{"formula": "amorphous Ga2O3", "case": "O atom (bonded to 3 Ga; 2.90 Å from the defect) at an O vacancy (charge 0; the missing O was bonded to 4 Ga; nearest metals Ga at 1.4 Å, Ga at 2.0 Å, Ga at 2.1 Å, Ga at 2.2 Å and Ga at 3.4 Å)", "xc": "LAK on r²SCAN geometries", "remark": "such values missed their lab check; a learned potential made the glass", "electric quadrupole coupling constant C_Q of the O-17 nucleus [MHz]": 4.56}
{"formula": "F_S defect in a free-standing 2H-WS2 monolayer", "xc": "hybrid DFT (HSE06)", "remark": "such sites, shapes and spins missed their lab check", "M_tot (spin only, q = -1) [Bohr magnetons]": 0.0, "d(F–W) to the nearest neighbour at q = -1 [Å]": 2.17, "Bader net charge on fluorine in charge state -1 [e]": -0.75}
{"formula": "ZrNCl (β form, freestanding monolayer) with C in place of one N atom", "xc": "hybrid DFT (HSE06)", "remark": "such values missed their lab check", "charge-state transition level (+2/+1) referenced to the VBM [eV]": 0.73, "charge-state transition level (+2/+1) under the CBM [eV]": 2.16, "vacuum-referenced (+2/+1) charge transition level [eV]": -6.70, "charge-state transition level (+1/-1) referenced to the VBM [eV]": 1.47, "charge-state transition level (+1/-1) under the CBM [eV]": 1.42, "vacuum-referenced (+1/-1) charge transition level [eV]": -5.96}
{"formula": "the reaction CH3C(C)CH* → CH3CCH* + C* on Al/Sc-terminated Al3Sc(111)", "xc": "harmonic transition-state theory on RPBE//rev-vdW-DF2", "remark": "an adsorbed atom has sunk below the surface", "log10 of the site-normalized backward rate constant in s⁻¹ at unit coverages, 300 °C": -0.7}
{"formula": "the gas-phase dissociative ionization e⁻ + Ir(C5Me5)(CO)2 → Ir(C5Me5)(CO) + CO⁺ + 2 e⁻", "xc": "B2GP-PLYP-D3(BJ)//ωB97X-D3(BJ)", "remark": "not checked against measurements; a ground state's spin is unsure", "E_th (thermochemical, 0 K) [eV]": 17.18}
{"formula": "the reaction Mo(acac)* + O* → Mo(CH3C(O)CC(CH3)O)* + OH* on Mo(110)", "case": "acac: acetylacetonate", "xc": "RPBE//rev-vdW-DF2", "remark": "the barrier may be far too high, as the path may not begin at the reactant's lowest pose", "activation energy relative to the separately adsorbed reactants [eV]": 1.94}
{"formula": "a free-standing (110) film of 8 cation layers cut from cubic (Fm-3m) ZrO2", "case": "bare", "xc": "r²SCAN+rVV10", "remark": "not checked against measurements; the film left that phase as it relaxed, and what it became depends on the search", "avg. cation Bader charge, cation layer no. 1 from surface, avg. of both faces [e]": 2.61, "avg. cation Bader charge, cation layer no. 2 from surface, avg. of both faces [e]": 2.66, "avg. cation Bader charge, cation layer no. 3 from surface, avg. of both faces [e]": 2.67, "avg. cation Bader charge, cation layer no. 4 from surface, avg. of both faces [e]": 2.69}
{"formula": "Cu", "sg": "Fm-3m", "case": "H interstitial at an extrinsic (111) SF", "xc": "DFT (r2SCAN)", "Bader charge of H at the lowest-energy site in the fault [e]": -0.28, "nearest-neighbour distance of H at the lowest-energy site in the fault [Å]": 1.824, "Bader charge on H in the bulk-like region far from the fault [e]": -0.28, "H nearest-neighbour distance far from the fault plane [Å]": 1.827, "relaxation volume far from the fault [Å³]": 2.8}
{"formula": "gaseous Ni(PMe3)3", "xc": "PBE0-D3(BJ)", "central-atom-to-ligand Ni-P distance [Å]": 2.112, "IAO charge on the central Ni [e]": -0.01, "net Bader charge on the Ni center [e]": -0.11}
{"formula": "amorphous In-Ga-Zn oxide (In:Ga:Zn = 10:1:1)", "case": "O atom (bonded to 4 In; 3.33 Å from the defect) at interstitial H (charge -1; as a hydroxyl; nearest metals Ga at 2.4 Å, In at 2.4 Å, Zn at 2.6 Å, In at 2.8 Å and In at 3.1 Å)", "xc": "LAK on r²SCAN geometries", "remark": "such values missed their lab check; a learned potential made the glass; metals trap two of the electrons, and in HSE06 such forms are almost never as stable as charge +1; includes a lasting rearrangement of the glass", "electric quadrupole coupling constant C_Q of the O-17 nucleus [MHz]": 1.49}
{"formula": "ZrHfO4", "sg": "Pc", "case": "oxygen vacancy next to interstitial hydrogen, polar orthorhombic phase, Hf and Zr in alternate (001) planes, charge -2, spin 1/2, on the O site with 1 Hf and 2 Zr at a mean 2.11 Å, about C1 symmetry, nucleus: Zr with 1 H at 1.99 Å and 6 O at 2.12 to 2.48 Å, with the most spin", "xc": "DD-PBE0 on HSE06 geometries", "remark": "hardly checked against measurements for such a metal; much of the isotropic part may be the PAW potential's error; the isotropic part is numerically unsure by about 3 MHz; the orbital term is left out, and may be large; the isotropic part lacks core polarization", "⁹¹Zr Fermi contact term A_iso [MHz]": -48.5}
{"formula": "silicon-rich hydrogenated amorphous silicon nitride (SiN:H) with 13% H (modelled as Si52N56H16)", "case": "reaction Si-Si + HF → Si-F + H-Si of one molecule with one Si-Si bond, at one 2.56 Å bond picked for a low transition state, with the attacked Si bonded to 1 H, 2 N and 1 Si, and the leaving Si to 1 N and 3 Si at angles of 89°, 118° and 126° to the bond", "xc": "r²SCAN+rVV10", "remark": "barely checked against measurements; the glass is a bond-switching model; other bonds change too; probably about 0.2 eV too low, to judge by coupled cluster on molecules; the highest of 4 saddles; a higher saddle may lie on the way", "transition state energy E_TS (referenced to the free gas and pristine glass) [eV]": 0.22, "E_act with respect to the molecule's most favorable state next to the bond [eV]": 0.95}
{"formula": "the reaction cyclo[CH(SiH3)CHCHCHCH]* → (Cp)* + SiH3* on Si-terminated IrSi(011) (axes b < a < c)", "xc": "optB88-vdW//rev-vdW-DF2", "remark": "the same calculation in rev-vdW-DF2 missed its lab check; a much lower path may exist; it probably has a faster way to split", "barrier height from the adsorbed reactant to the transition state [eV]": 2.21, "TS energy vs. gas-phase reactant [eV]": 0.64}
{"formula": "gas-phase EI fragmentation pathway AlF2 + e⁻ → AlF + F⁺ + 2e⁻", "xc": "r²SCAN-D4//ωB97X-D3(BJ)", "remark": "not checked against measurements", "E_th (thermochemical, 0 K) [eV]": 22.32}
{"formula": "an isolated pair of neutral As and In atoms", "case": "lowest electronic state found, relative to the separate atoms", "xc": "scalar-relativistic MP2", "remark": "not checked against measurements", "E_int at R = 1.3 Å [eV]": 44.10, "E_int at R = 1.4 Å [eV]": 28.09, "E_int at R = 1.5 Å [eV]": 17.72, "E_int at R = 1.6 Å [eV]": 10.89, "E_int at R = 1.8 Å [eV]": 3.405, "E_int at R = 2 Å [eV]": 0.314}
{"formula": "Cl on the Ni site at the coincidence interface between NiAl(110) and O-terminated α-quartz SiO2(0001)", "case": "one solute per 1.74 nm² of interface, lattice-matched at 15:8 surface cells with a 30° twist, mismatch strain of 2.9% and 0.8% taken up by SiO2", "xc": "RPBE", "remark": "the same calculation in r2SCAN missed its lab check; an idealized interface, with no sites tried inside the SiO2; the partner has distorted; a lower, rearranged form isn't counted; the conductor would break within itself first; the fracture surfaces are metastable; the bare oxygen-rich face may have a lower form", "ΔW_sep per solute atom (Rice-Wang), solute on the NiAl fracture surface, negative for embrittlement [eV]": -0.53}
{"formula": "wurtzite AlN containing 33.3 at.% yttrium relative to total cations", "case": "(0001) growth plane, -1% biaxial strain, disorder represented by a single quasi-random Al32Y16N48 supercell", "xc": "DFT-LDA", "remark": "the same calculation in r2SCAN+rVV10 missed its lab check", "electronic dielectric constant in the basal plane": 5.63, "out-of-plane optical dielectric constant (parallel to c)": 5.71}
{"formula": "isolated Ru adatom on two pseudomorphic Pd layers grown on Ru(0001)", "xc": "transition-state theory on RPBE with r²SCAN+rVV10's prefactor", "remark": "not checked against measurements; the added element's arrangement is assumed; only a scale, as the barrier is under 3 kT", "per-path rate constant for hopping in the lowest-barrier direction at 25 °C [s⁻¹]": 1.2e+11, "per-path rate constant for hopping in the lowest-barrier direction at 100 °C [s⁻¹]": 2.2e+11, "per-path rate constant for hopping in the lowest-barrier direction at 250 °C [s⁻¹]": 4.3e+11, "per-path rate constant for hopping in the lowest-barrier direction at 400 °C [s⁻¹]": 6.2e+11}
{"formula": "germanium (100) surface in the 2×1 reconstruction with one hydrogen atom at each end of every dimer", "case": "etch step (*Ge)2(*GeH)GeH + HCl(g) → (*Ge)(*GeH)GeHCl + *GeH (HCl breaking the Ge-Ge back bond), simulation cell of 1.28 nm²", "xc": "r²SCAN+rVV10", "remark": "its k-points omit Γ, so the gap may be too wide", "HOMO level of the slab before the etch step (E_vac = 0) [eV]": -4.93, "vacuum-referenced lowest unoccupied eigenvalue of the slab prior to the step [eV]": -3.54}
{"formula": "the reaction CCHCHCCHC* → CCHCHC* + CHC* on Rh(111)", "xc": "harmonic transition-state theory on r²SCAN+rVV10//rev-vdW-DF2", "remark": "the same calculation in rev-vdW-DF2 missed its lab check on barriers; the slab's lower magnetic state isn't used", "lg(k_fwd/s⁻¹) at 200 °C": -1.3, "lg(k_fwd/s⁻¹) at 300 °C": 1.4, "lg(k_fwd/s⁻¹) at 400 °C": 3.2, "log10 of the site-normalized backward rate constant in s⁻¹ at unit coverages, 300 °C": 1.8}
{"formula": "GaN in the flat-layer P6_3/mmc-type hexagonal structure (planarity imposed), 25% of cation sites occupied by Sc", "case": "epitaxially strained to the (0001) plane of the wurtzite phase at 0% biaxial strain, single Ga36Sc12N48 SQS", "xc": "r²SCAN+rVV10", "remark": "not checked against measurements", "energy referenced to the wurtzite film [meV per formula unit]": 385.1}
{"formula": "SnO2:Cl (P42/mnm, 1.56% of O sites, [Cl] = 8.6×10²⁰ cm⁻³)", "case": "periodic dopants (q = 0, site sym. mm2), undoped r2SCAN cell, w/o SOC", "xc": "LAK on r²SCAN geometries", "remark": "not checked against measurements; another form is close in energy, and other methods may prefer it", "Fermi level referenced to the CBM in the charged, jellium-compensated undoped cell with as many conduction electrons [eV]": 1.076}
{"formula": "alpha-ThSi2-type LaSi2", "xc": "RPBE + Boltzmann transport", "remark": "the same calculation in r2SCAN missed its lab check", "ρ_a(373 K), phonon-limited [uOhm cm]": 32.8, "ρ_c(373 K), phonon-limited [uOhm cm]": 32.3, "orientationally averaged phonon-limited resistivity at 373 K [uOhm cm]": 32.7}
{"formula": "gas-phase dissociation ZrCl3(Me-amd)⁻ → ZrCl3⁻ + Me-amd", "case": "Me-amd: N,N'-dimethylacetamidinato", "xc": "ωB97M-V//ωB97X-D3(BJ)", "remark": "not checked against measurements; a ground state's spin is unsure", "ΔE of dissociation at 0 K [eV]": 4.18}